compound  symmetry  case  theory  remark  equilibrium vacancy-mechanism diffusion activation energy Q, measured from its lowest-energy site [eV]
Ag  Fm-3m  dissolved Al  optB86b-vdW on r2SCAN geometries  the same calculation in r2SCAN missed its lab check on differences between solutes  1.45
Zr (zirconium)  P63/mmc, #194  osmium impurity atoms dissolved  RPBE on r2SCAN geometries  the same calculation in r2SCAN missed its lab check on differences between solutes  2.78